Computed values

When gamma-CuTi (space group P4/nmm, tetragonal) is calculated with r2SCAN, the theoretical band-gap energy is 0.00 eV.